Simulation summary

## InGaAsSb (010) surface (Cm, monoclinic), 10.8 Å thick
DFT (LDA) results
VBM depth below vacuum: 4.8 eV

## Cu2HfS3 (P21/m), (010) surface, 3.6 Å film
DFT-PBEsol results
VBM depth below vacuum: 5.4 eV

## Cd4HgTe5 (010) surface (Cm, monoclinic), 9.2 Å thick
WC results
VBM depth below vacuum: 5.2 eV

## MgZn2O3 (10-10) surface (P-3m1, trigonal), 10.4 Å thick
DFT (r2SCAN) results
VBM depth below vacuum: 5.3 eV

## CsLiTlBi (R3m), (11-20) surface, 7.3 Å film
HSE12 results
VBM depth below vacuum: 3.3 eV

## KAg2VO4 (100) surface (I-42m, tetragonal), 5.8 Å thick
DFT (r2SCAN) results
VBM depth below vacuum: 5.4 eV

## Li2SrSnSe4 (100) surface (I-42m, tetragonal), 3.5 Å thick
DFT (r2SCAN) results
VBM depth below vacuum: 6.1 eV

## Sb6S4Se2Te3 (Cm, monoclinic), 2D form, number of layers: 2
HSE12s results
remark: doubtful
VBM depth below vacuum: 5.0 eV